DFT results

TiSnSi$_{2}$O$_{8}$ (P3, no. 143), P3 order with 88% unlike pairs
functional: GGA-PBE
energy relative to the P3 order with 25% unlike pairs: -20.79 meV/atom